First-principles data

According to r2SCAN+rVV10, a neutral Sb atom on N's site in clean AlN(10-10) surface (cell cross-section 1.23 nm² parallel to the surface) has a d_avg of the Sb–host bonds with Sb in atomic layer 6 of 2.52 Å.